Task: estimate the GFN1-xTB (tight binding) result for CSi3 in Pmmn.
Answer: mean density of states in a window of roughly ±0.4 eV centred on E_F 0.108 states/eV per atom

Task: estimate the r2SCAN result for neutral antisite Mg on the Ir sublattice (6-fold site) in C14 MgIr₂ (36-atom cell).
Answer: mean density of states in a window of roughly ±0.4 eV centred on E_F 0.665 states/eV per atom

Q: What does SCAN+rVV10 give for neutral antisite Zr on the Mg sublattice in Mg₃Hf₃Zr in P6₃/m, No. 176 (28-atom cell)?
A: The mean density of states in a window of roughly ±0.4 eV centred on E_F is 0.839 states/eV per atom.

Task: estimate the r2SCAN result for neutral antisite Pd on the Cu sublattice (site 2 of 2) in CaPd₆Cu₆ in C2/m, No. 12 (26-atom cell) (remark: doubtful: the average over energy may be far from the value at the Fermi level itself, and can even change the other way).
Answer: mean density of states in a window of roughly ±0.4 eV centred on E_F 0.433 states/eV per atom

Task: estimate the HSE06 result for Ni-site Pt in Ni₂As in Fm3̄m, No. 225 (1 in 16).
Answer: mean density of states in a window of roughly ±0.4 eV centred on E_F 0.603 states/eV per atom

Task: estimate the WC result for Cu-site Sn in copper(II) aluminate in I4₁/amd, No. 141 (1 in 4).
Answer: mean density of states in a window of roughly ±0.4 eV centred on E_F 0.404 states/eV per atom, spin polarisation near the Fermi level -44.65 %, net magnetic moment of the simulation cell (spin only) 0.972 Bohr magnetons and largest local magnetic moment (spin contribution) 0.277 Bohr magnetons

Q: What does PBEsol give for Cu substituting for Co in Y2Co2Zn in Immm (1 in 12) (remark: doubtful: it relaxed to a cell whose proportions differ from the given one's by over 8%)?
A: The mean density of states in a window of roughly ±0.4 eV centred on E_F is 0.794 states/eV per atom, the spin polarisation near the Fermi level is -3.15 %, the net magnetic moment of the simulation cell (spin only) is 1.013 Bohr magnetons and the largest local magnetic moment (spin contribution) is 0.379 Bohr magnetons.

Task: estimate the PBEsol result for SrAuP in Pmmm, No. 47.
Answer: mean density of states in a window of roughly ±0.4 eV centred on E_F 0.253 states/eV per atom

Task: estimate the PBEsol result for C-site P (next to 6 Ta) in Ta₂Nb₃C₂N₃ in P3m1, No. 156 (1 in 8).
Answer: mean density of states in a window of roughly ±0.4 eV centred on E_F 0.432 states/eV per atom

Task: estimate the HSE06 result for a neutral vacancy on the B sublattice in CaPt₃PdB in P6/mmm, No. 191 (36-atom cell).
Answer: mean density of states in a window of roughly ±0.4 eV centred on E_F 0.352 states/eV per atom

Q: What does SCAN+rVV10 give for a neutral Au-on-Bi antisite in Pd3AuBi2Sb6 in R-3 (48-atom cell)?
A: The mean density of states in a window of roughly ±0.4 eV centred on E_F is 0.392 states/eV per atom.

Task: estimate the r2SCAN result for Mg₃Sc₂Au₂Zn in P4̄m2, No. 115.
Answer: mean density of states in a window of roughly ±0.4 eV centred on E_F 0.460 states/eV per atom

Task: estimate the r2SCAN result for Zr2ZnN in P63/mmc.
Answer: mean density of states in a window of roughly ±0.4 eV centred on E_F 0.442 states/eV per atom

Q: What does r2SCAN+SOC give for MgYRh in Pnma, No. 62?
A: The mean density of states in a window of roughly ±0.4 eV centred on E_F is 0.491 states/eV per atom.

Task: estimate the r2SCAN+rVV10 result for copper(II) oxide in P4₂/mmc, No. 131.
Answer: mean density of states in a window of roughly ±0.4 eV centred on E_F 0.565 states/eV per atom

Task: estimate the rVV10 result for Pt-site Cr (next to 1 S, 2 Se and 3 Te) in Pt₂S₂SeTe in Cm, No. 8 (1 in 12).
Answer: mean density of states in a window of roughly ±0.4 eV centred on E_F 0.235 states/eV per atom, spin polarisation near the Fermi level 6.64 %, net magnetic moment of the simulation cell (spin only) 2.894 Bohr magnetons and largest local magnetic moment (spin contribution) 2.719 Bohr magnetons

Task: estimate the SG4 result for GeSi₆C in Pmm2, No. 25.
Answer: mean density of states in a window of roughly ±0.4 eV centred on E_F 0.114 states/eV per atom

Task: estimate the vdW-DF3-opt1 result for Mo substituting for Si (12-fold site) in C49 TiSi2 in Cmcm (5% Mo).
Answer: mean density of states in a window of roughly ±0.4 eV centred on E_F 0.389 states/eV per atom

Task: estimate the r2SCAN+D3(BJ) result for GaGe₂Sb in I4̄2d, No. 122.
Answer: mean density of states in a window of roughly ±0.4 eV centred on E_F 0.045 states/eV per atom

Q: What does PBEsol give for a neutral vacancy on the N sublattice (next to 6 Cr) in Hf₂ZrCr₂N₅ in R3̄m, No. 166 (40-atom cell)?
A: The mean density of states in a window of roughly ±0.4 eV centred on E_F is 0.430 states/eV per atom, the spin polarisation near the Fermi level is 11.50 %, the net magnetic moment of the simulation cell (spin only) is 17.09 Bohr magnetons and the largest local magnetic moment (spin contribution) is 2.138 Bohr magnetons.

Q: What does optB88-vdW give for Nb₃Co₂RuSi₃ in Amm2, No. 38?
A: The mean density of states in a window of roughly ±0.4 eV centred on E_F is 0.837 states/eV per atom and the largest local magnetic moment (spin contribution) is 0.000 Bohr magnetons.

Q: What does PBEsol give for BaPt₄In₆ in I4̄2m, No. 121?
A: The mean density of states in a window of roughly ±0.4 eV centred on E_F is 0.360 states/eV per atom, the arithmetic mean of the Voigt and Reuss shear moduli is 50.63 GPa, the Young's modulus E in the Hill approximation is 130.2 GPa, the second-order elastic constant C11 is 177.0 GPa, the second-order elastic constant C12 is 53.86 GPa and the second-order elastic constant C13 is 66.91 GPa.

Task: estimate the PBEsol result for a neutral vacancy on the Ni sublattice in strontium nickelate in Pm3̄m, No. 221 (40-atom cell) (remark: doubtful).
Answer: mean density of states in a window of roughly ±0.4 eV centred on E_F 0.978 states/eV per atom, spin polarisation near the Fermi level -47.31 %, net magnetic moment of the simulation cell (spin only) 9.055 Bohr magnetons and largest local magnetic moment (spin contribution) 0.461 Bohr magnetons

Task: estimate the r2SCAN result for Co-site Ni in CaCoGa₄ in P2₁/m, No. 11 (1 in 4).
Answer: mean density of states in a window of roughly ±0.4 eV centred on E_F 0.429 states/eV per atom